MgAg5Al4 (P4/mmm) was studied in DFT-r2SCAN (remark: doubtful: it relaxed to a cell whose proportions differ from the given one's by over 8%), where its heat of formation equals 0.0 eV atom⁻¹.